Computed values

Crystal  Case  Functional  Remark  Result
wurtzite aluminium nitride  As in an interstitial position, -1 charge state, excluding phonon scattering by free carriers, isotropic average  PBEsol (partly with r2SCAN force constants) + T-matrix and Boltzmann transport  the same calculation in r2SCAN missed its lab check on dopants that give free carriers; the defect's scattering is probably a little low; rough, as it's largely extrapolated to long waves; rough, as an atom is too loosely held to be harmonic  lattice thermal conductivity at 300 K (1e21 defects/cm³) 14.3 W/(m K)
diamond (carbon)  Ni at a substitutional site, defect charge -1, spin moment 3 μ<sub>B</sub>, concentration 1·10²⁰ cm⁻³, neglecting scattering by free electrons and holes  HSE06 (partly with r2SCAN force constants) + T-matrix and Boltzmann transport  the same calculation in r2SCAN missed its lab check on dopants that give free carriers; leaves out scattering by the defect's spin or reorientation; from a small supercell, whose images affect the defect strongly  lattice thermal conductivity at 300 K (with only the defect's mass change) 731 W/(m K); lattice thermal conductivity at 300 K (with only the defect's force-constant change) 1090 W/(m K)
corundum (aluminum(III) oxide)  Rh at the Al position, neutral defect, directionally averaged  PBEsol (partly with r2SCAN force constants) + T-matrix and Boltzmann transport  the same calculation in r2SCAN missed its lab check  lattice thermal conductivity at 300 K (1e17 defects/cm³) 36.5 W/(m K); lattice thermal conductivity at 300 K (1e18 defects/cm³) 36.3 W/(m K); lattice thermal conductivity at 300 K (1e19 defects/cm³) 35.4 W/(m K); lattice thermal conductivity at 300 K (1e20 defects/cm³) 29.3 W/(m K); lattice thermal conductivity at 300 K (1e21 defects/cm³) 15.8 W/(m K)
β-gallium sesquioxide  Nb at the Ga position, octahedral Ga site, +2 charge state, free-carrier scattering neglected, defect concentration 1×10²⁰ cm⁻³, directionally averaged  PBEsol (partly with r2SCAN force constants) + T-matrix and Boltzmann transport  the same calculation in r2SCAN missed its lab check on dopants that give free carriers; the defect's scattering is probably a little low  lattice thermal conductivity at 300 K (with only the defect's force-constant change) 14.0 W/(m K)